First-principles data

threefold-coordinated Si atom (two Si neighbors, one O neighbor, one dangling bond) near the substrate interface in Si(001)/SiO₂/HfO₂ model 2, 0.5 Å into the Si from interface 1, the upper (001) face of Si against SiO2, total charge 0, reaction: Si• + H2O → Si-OH + H
functional: RPBE + transition-state theory with a kT/h prefactor
remark: one path at one site in one model; the released atom ends up bonded, not free; not checked against measurements
decadic logarithm of the forward rate constant in 1/s, corrected for zero-point energy, at 125 °C: 10.2
decadic logarithm of the forward rate constant in 1/s, corrected for zero-point energy, at 400 °C: 11.5
log10(k_reverse [s⁻¹]) at 125 °C, incl. ZPE: -8.8
log10(k_reverse [s⁻¹]) at 400 °C, incl. ZPE: 0.3

an O vacancy near the interface of SiO2 on Si(001) (model 2), 1.4 Å into the Si from interface 1, total charge 0, reaction: Si-Si + HCl → Si-Cl + H-Si
functional: HISS + transition-state theory with a kT/h prefactor
remark: one path at one site in one model; may include a change elsewhere in the stack; not checked against measurements
decadic logarithm of the forward rate constant in 1/s, corrected for zero-point energy, at 125 °C: -6.9
decadic logarithm of the forward rate constant in 1/s, corrected for zero-point energy, at 400 °C: 1.4
log10(k_reverse [s⁻¹]) at 125 °C, incl. ZPE: -6.6
log10(k_reverse [s⁻¹]) at 400 °C, incl. ZPE: 1.6

Si dangling bond back-bonded to three C atoms near the interface of SiO₂ on the polar faces of 4H-SiC (model 3), 0.6 Å into the 4H-SiC from interface 1, the Si face, (0001), of 4H-SiC against SiO2, total charge 0, reaction: Si• + HCl → Si-Cl + H
functional: HSE06 + transition-state theory with a kT/h prefactor
remark: one path at one site in one model; the released atom ends up bonded, not free; not checked against measurements
decadic logarithm of the forward rate constant in 1/s, corrected for zero-point energy, at 125 °C: 5.7
decadic logarithm of the forward rate constant in 1/s, corrected for zero-point energy, at 400 °C: 8.8
log10(k_reverse [s⁻¹]) at 125 °C, incl. ZPE: -23.4
log10(k_reverse [s⁻¹]) at 400 °C, incl. ZPE: -8.4

vacant O site near the interface of SiO₂ on the (001) surface of Si₀.₇₅Ge₀.₂₅ strained to Si, 5.7 Å into the amorphous SiO2 from interface 1, total charge 0, reaction: Si-Si + HCl → Si-Cl + H-Si
functional: HISS + transition-state theory with a kT/h prefactor
remark: one path at one site in one model; an end point may not be fully relaxed; may include a change elsewhere in the stack; more than one step, with one saddle converged; the reactants have a lower arrangement; not checked against measurements
decadic logarithm of the forward rate constant in 1/s, corrected for zero-point energy, at 125 °C: -4.3
decadic logarithm of the forward rate constant in 1/s, corrected for zero-point energy, at 400 °C: 3.0